V_O defect in the interface region of a-SiO2 on a-InGaZnO4, interface model 2, d_int = 2.1 Å (in a-InGaZnO4, from interface #2) by HSE06 (remark: one site in one model; a metastable level; the glass itself may hold the carrier; this method missed its lab check) → transition level above valence band of amorphous InGaZnO4 (+1/0) 2.60 eV
V_O–N complex near the a-Al2O3/a-InGaZnO4 interface, d_int = 1.2 Å (in a-Al2O3, from interface #1) by HSE06 (remark: one site in one model; a metastable level; includes a wider rearrangement of the stack; this method missed its lab check) → transition level above valence band of amorphous InGaZnO4 (+3/+2) 1.06 eV